First-principles data

We ran r2SCAN+rVV10 with HSE06 band edges on I-42m Cu2ZnGeS4(110) on Fd-3m La2Hf2O7(110) and found that its VBM of Cu2ZnGeS4 relative to La2Hf2O7 is 1.57 eV and its CBM of Cu2ZnGeS4 relative to La2Hf2O7 is -2.67 eV. We ran r2SCAN+rVV10 on SrMg2As2(0001) on top of Cu2ZnGeS4(001) and found that its work of separation W_sep is 0.98 J/m^2, its shortest distance across the interface is 2.32 angstrom and its interface dipole is -0.68 eV.